Calculated properties

Formula, Symmetry, Functional, Result
KBrO4, Pnma, r2SCAN, average electron effective mass 0.84 m0
CuCeNa2Cl8, "P-1, triclinic", r²SCAN+rVV10, volume 25 A^3/atom
Co4NiRhIr2, P4/mmm, r2SCAN, Drude plasma frequency 5.85 eV; RMS Fermi velocity 4.66 ×10⁵ m/s; ρλ 7.78 ×10⁻¹⁶ Ω m²; min. plasma freq. 5.32 eV; Drude plasma energy (maximum over directions) 6.11 eV; product of resistivity and electron mean free path along the most favourable axis 7.17 ×10⁻¹⁶ Ω m²
Ba2PdAl4Si3, P-4m2, r2SCAN, mean Bader atomic volume of barium 25.2 Å^3; mean Bader atomic volume of palladium 27.4 Å^3; mean Bader atomic volume of aluminum 10.9 Å^3; mean Bader atomic volume of silicon 31.1 Å^3